Simulation summary

1. Ba7Sr6CdO28 (space group P-1, no. 2): r²SCAN ΔHf -1.96 eV atom⁻¹
2. ordered AlSb0.5P0.5 (space group I-42d, no. 122): r²SCAN ΔHf -0.47 eV atom⁻¹
3. Zn4Ir8NaK3Ge8 (space group P4mm, no. 99): r²SCAN ρ 8.81 g/cc, formation energy with respect to competing phases 28 meV per atom, cohesive energy (E_coh) 4.39 eV atom⁻¹, density of states at the Fermi level 0.32 per eV per atom
4. NiMg (space group P4/nmm, no. 129): r²SCAN ρ 4.59 g/cc, cohesive energy (E_coh) 3.16 eV atom⁻¹, density of states at the Fermi level 0.742 per eV per atom